{"compound": "BaCuScS3", "space_group": "Cmcm", "system": "Sc on Cu's site, in the growth that favours it most", "method": "r²SCAN with HSE06 band edges", "remark": "further charges may be stable", "E_form at the VBM (q = +2) [eV]": -0.54, "E_form at the VBM (q = +1) [eV]": 1.10, "E_form at the VBM (q = 0) [eV]": 2.84}
{"compound": "fluorite-type BaF2", "system": "missing fluorine atom (v(F)), defect formation energy minimized over growth conditions", "method": "r²SCAN with HSE06 band edges", "E_form at the VBM (q = +1) [eV]": -6.43, "E_form at the VBM (q = 0) [eV]": 0.46, "E_form at the VBM (q = -1) [eV]": 8.81}
{"compound": "CuGaSeTe", "space_group": "Cc, no. 9", "system": "tellurium on the selenium site (Te(Se)), defect formation energy minimized over growth conditions", "method": "r²SCAN+rVV10 with HSE06 band edges", "E_form at the VBM (q = 0) [eV]": 0.04}
{"compound": "chalcopyrite As2MgSi", "system": "hydrogen interstitial (H(i)), defect formation energy minimized over growth conditions", "method": "r²SCAN with HSE06 band edges", "E_form at the VBM (q = +1) [eV]": 0.79, "E_form at the VBM (q = -1) [eV]": 2.89}